Simulation summary

Task: estimate the BEEF-vdW on rev-vdW-DF2 geometries result for an ordered monolayer of the phosphonic acid C8H19O3P (R-PO(OH)2 → RPO3H* + H*, R = octyl, H* on a surface anion) on clean (101) facet of anatase-phase TiO₂ (grafting density 5.17 molecules/nm², 2 per simulation cell) (remark: this kind of calculation missed its lab check; such changes were mostly too negative; protons moved, so the layer isn't quite the equation's product).
Answer: work function shift relative to the uncoated surface, from the vacuum potential step in the absence of band bending -1.40 eV

Task: estimate the transition-state theory on rev-vdW-DF2//r2SCAN+rVV10 result for dicarbonyl(cyclopentadienyl)(ethyl)ruthenium adsorbed on Cu₂O(100) with a bridging OH density of 5.6 nm⁻², as a model of the native oxide on Cu (1.43 nm² surface unit cell, gas-phase pressure of 10 Pa) (remark: not checked against measurements).
Answer: log10 of the equilibrium fractional coverage by the intact molecule at 250 °C, ignoring reactions -8.3

Q: What does ωB97M-V/SMD//B3LYP-D4 with no outer waters give for the aqueous equilibrium [AsO2(OH)2]⁻ + H2O2 ⇌ [AsO2(HO2)(OH)]⁻ + H2O (ligand, in any protonation state: peroxide) (remark: not checked against measurements, and ωB97M-V/SMD's mean absolute error on binding constants is 8.1 log units)?
A: The decimal logarithm of the equilibrium constant K at 25 °C is -2.1 and the ΔrG⦵(25 °C) is 11.9 kJ mol⁻¹.

Q: What does PBEsol on HSE06 geometries give for Ni_In in cubic In₂O₃ (charge -1, spin 1, on the In site with 6 O at a mean 2.18 Å, about S6 symmetry, nucleus: O with 4 In at 2.13 to 2.23 Å, 4.55 Å from the atom with the most spin, mean of 6 alike)?
A: The isotropic ¹⁷O HFCC is 0.42 MHz, the b(¹⁷O) in A∥ = a + 2b is -0.39 MHz, the ¹⁷O quadrupole coupling constant is 1.40 MHz and the Voronoi atomic spin population ρ is 0.004 electrons.

Task: estimate the a collision-limit estimate on CCSD(T)//PBE0-D3(BJ) result for the gas-phase reaction [Al(SiH3)3]2 → 2 Al(SiH3)3 (remark: not checked against measurements; at the collision or kT/h limit).
Answer: log10(k∞,max/s⁻¹) at 400 °C 13.1

Q: What does r2SCAN+rVV10 give for one N2 molecule in ZrO₂ with an amorphous structure (at one cell's limiting aperture, a ring window of 6 Zr and 6 O atoms, centered 1.32 Å from the closest atom of the undeformed glass, nearest contact N–O 2.09 Å) (remark: not checked against measurements; a learned potential made the glass; bonds of the glass change; for the intact gas, which may also react with the glass; a lower path may be missing)?
A: The gas permeation barrier, taken as the maximum insertion energy along the easiest path through the glass with respect to the free gas is 5.33 eV, the Ea for diffusion (highest transition state on the easiest route through the glass vs. the most stable site) is 4.27 eV and the ZPE correction to the permeation barrier is 0.09 eV.

Q: What does rev-vdW-DF2 give for CH₂NH on Si/Ti-terminated Ti₅Si₃(0001) (remark: the program warned about an electronic state)?
A: The shortest C–Si bond length between adsorbate and surface is 2.08 Å, the shortest C–Ti bond length between adsorbate and surface is 2.18 Å, the shortest H–Ti bond length between adsorbate and surface is 2.05 Å, the shortest N–Ti bond length between adsorbate and surface is 2.09 Å, the longest C–H bond in the adsorbed species is 1.16 Å and the d(C–N) in the adsorbate is 1.46 Å.

Task: estimate the r2SCAN ΔSCF result for an O atom (neighbours Zn at 1.98 Å (which has 4 O), Zn at 1.99 Å (4 O), In at 2.19 Å (5 O), In at 2.40 Å (6 O); 2.53 Å from the defect) at interstitial H (charge -1; as H on metal; nearest metals In at 1.8 Å, In at 2.0 Å, Zn at 3.0 Å, Zn at 3.0 Å and Zn at 3.2 Å) in a-InGaZnO (In:Ga:Zn = 1:1:4) (remark: not checked against measurements; a learned potential made the glass; usually not the lowest form at this charge; includes a lasting rearrangement of the glass; without the cell's charged background, about 0.2 eV higher per unit of positive charge).
Answer: O 1s chemical shift in binding energy, referenced to the average of all O sites in the defect-free film -0.74 eV

Task: estimate the r²SCAN result for an In atom (bonded to 5 O at 2.06 to 2.27 Å) in glassy InGaZnO₄ (defect-free, melt-quenched sample 6) (remark: such values missed their lab check, which had only other elements; a learned potential made the glass).
Answer: C_Q(¹¹⁵In) -179 MHz and EFG asymmetry parameter η 0.44

Task: estimate the scalar-relativistic LDA result for an isolated pair of neutral Nb and Bi atoms (lowest electronic state found, head-on collision, by centre-of-mass energy) (remark: not checked against measurements; lacks spin-orbit coupling, which matters here).
Answer: minimum approach distance at an energy of 1 eV 2.009 Å, minimum approach distance at an energy of 3 eV 1.937 Å, minimum approach distance at an energy of 10 eV 1.779 Å, minimum approach distance at an energy of 30 eV 1.558 Å and minimum approach distance at an energy of 100 eV 1.264 Å

Q: What does r²SCAN give for Cl substituting for Si at the (112)[1-10] symmetric tilt grain boundary in C11b MoSi2 (2.44 solute atoms per nm²)?
A: The shortest Cl–Si interatomic distance is 2.19 Å, the shortest Cl–Mo interatomic distance is 2.45 Å, the net atomic charge of the Cl solute from Bader analysis is -0.88 e and the normal expansion relative to the clean grain boundary is 0.04 Å.

Q: What does B3LYP-D4/C-PCM give for the first intermediate in the cleavage of the V–O bond of the V₂O₅ cluster model VO(OH)₂-OVO(OH)₂ by H₃PO₄ in aqueous solution (3 further explicit waters, etchant at 1 mol/L, a path on which the metal first binds the new group; at this point: with the bond whole and a new group other than water on the metal)?
A: The V–O distance to the leaving group is 1.825 Å.

Q: What does HSE06 band edges on the r2SCAN+rVV10 line-up give for a zero-bias (short-circuit) capacitor with W(110) contacts on both sides of a P21/c ZrO₂(001) layer (8 cation planes thick, clamped to the polar phase's lattice, twofold axis a along the polar phase's long axis, bcc W strained to fit the film, abrupt single-domain model) (remark: this method missed its lab check)?
A: The n-type Schottky barrier height ΦBn (mean of the two interfaces) is 1.28 eV and the hole barrier height averaged over both interfaces is 4.00 eV.

Task: estimate the r2SCAN-D4//ωB97X-D3(BJ) result for gaseous SnOBr2 (name: dibromooxotin) (remark: not checked against measurements).
Answer: vertical ionization energy 9.92 eV, adiabatic ionisation energy 9.49 eV, vertical first electron affinity 1.77 eV, adiabatic electron affinity (AEA) 3.11 eV and vertical detachment energy of the anion 3.89 eV

Q: What does transition-state theory on rev-vdW-DF2//r2SCAN+rVV10 give for MoO2Cl2 adsorbed on a full inhibitor layer of 1,2,4-triazole (bound by triazole + OH* → C2H2N3* + H2O; 2.7 per nm²) on non-crystalline Al₂O₃ with 7.2 surface OH groups per square nanometer (A = 1.11 nm² per cell) (remark: not checked against measurements; one patch of a glass that a learned potential made; the slab has a lower form; with estimated vibrations)?
A: The Arrhenius activation energy of molecular desorption at 400 °C is 1.00 eV, the log10(k_des/s⁻¹) for molecular desorption at 250 °C is 7.6, the log10(k_des/s⁻¹) for molecular desorption at 400 °C is 9.8 and the log10(k_des/s⁻¹) for molecular desorption at 550 °C is 11.2.

Task: estimate the HSE06 on r2SCAN geometries result for an O atom (bonded to 4 Ga; 3.62 Å from the defect) at interstitial H (charge -1; as H on metal; nearest metals Ga at 1.6 Å, Ga at 2.8 Å, Ga at 2.9 Å, Ga at 3.0 Å and Ga at 3.2 Å) in glassy Ga₂O₃ (remark: such values missed their lab check; a learned potential made the glass; usually not the lowest form at this charge).
Answer: C_Q(¹⁷O) -2.55 MHz

Task: estimate the transition-state theory on r2SCAN+rVV10 result for AlCl3 adsorbed on a full inhibitor layer of aniline (bound by aniline → C6H6N* + ½ H2; 1.9 per nm²), less one molecule per cell, on bare Ru(0001) surface (A = 1.57 nm² per cell) (remark: not checked against measurements; with estimated vibrations).
Answer: Arrhenius activation energy of molecular desorption at 250 °C 2.77 eV, log10 of the frequency factor for molecular desorption in s⁻¹ at 250 °C 17.1, log10(k_des/s⁻¹) for molecular desorption at 150 °C -15.9, log10(k_des/s⁻¹) for molecular desorption at 250 °C -9.6 and log10(k_des/s⁻¹) for molecular desorption at 350 °C -5.3

Task: estimate the HSE result for N_O in rutile GeO₂ (charge +2, spin 1/2, about C1 symmetry, nucleus: Ge with 5 O at 1.83 to 1.91 Å and 1 N at 2.04 Å, 2.04 Å from the atom with the most spin) (remark: this charge is never the stable one).
Answer: germanium-73 quadrupole coupling constant (QCC) 14.7 MHz, EFG asymmetry parameter η 0.67, Voronoi atomic spin population ρ -0.004 electrons, site-projected net spin of s character (PAW sphere) -0.003 electrons and net p-electron spin within the atom's projector augmented-wave sphere -0.005 electrons

Task: estimate the B2GP-PLYP-D3(BJ)//ωB97X-D3(BJ) result for the gas-phase dissociative ionization e⁻ + BCl3(NCMe) → BCl2(NCMe) + Cl⁺ + 2 e⁻ (NCMe: acetonitrile) (remark: not checked against measurements).
Answer: thermodynamic threshold (T = 0 K) 16.54 eV

Q: What does RPBE give for MgPd5P (P4/mmm) (remark: not checked against measurements)?
A: The Fermi surface area (both spin channels included) is 16.2 Å⁻², the vF (Fermi-surface average) is 6.02 ×10⁵ m/s and the DOS at EF is 0.286 states/(eV atom).

Task: estimate the r2SCAN + spin-orbit coupling + Boltzmann transport with a constant mean free path result for CaCu5-type LaCu₅ (P6/mmm, No. 191) (at the r2SCAN equilibrium geometry) (remark: the same calculation in r2SCAN missed its lab check; so anisotropic that a polycrystal's value can lie far from the mean).
Answer: apparent carrier density 1/(e·abs(⟨RH⟩)) at 295 K 2.01 ×10²² cm⁻³ and Hall-effect mobility at 295 K per nm of carrier mean free path 2.99 cm²/Vs

Task: estimate the GGA-PBEsol result for the band of the Si-H stretch of SiH bonded to two Ge and Si (one mode per cell) at the reacting site after the step Si-H* + Hf(NMe2)4 → Si-Hf(NMe2)3* + HNMe2 on Si0.5Ge0.5(100)-(2×1), with one H on each dimer atom (1.2 nm² cell) (remark: not checked against measurements; one random arrangement of the alloy; the product may have lower forms).
Answer: IR band intensity per simulation cell (electric field along the surface normal) 15 km/mol

Q: What does scalar-relativistic r2SCAN give for the Zn–Au pair (neutral atoms, isolated) (lowest unrestricted SCF solution located)?
A: The twice the total spin projection (2S_z) at 1.4 Å is 1, the twice the total spin projection (2S_z) at 1.5 Å is 1, the twice the total spin projection (2S_z) at 1.6 Å is 1, the twice the total spin projection (2S_z) at 1.8 Å is 1, the twice the total spin projection (2S_z) at 2 Å is 1 and the twice the total spin projection (2S_z) at 2.2 Å is 1.

Task: estimate the RPBE on r2SCAN geometries result for Ga diffusion by exchange with a vacancy in Al₃Sc (Pm3̄m, No. 221) (Al-site substitutional–vacancy pair, vacancy also on the Al site) (remark: the same calculation in r2SCAN missed its lab check).
Answer: activation energy for diffusion with a frozen-in vacancy concentration 0.89 eV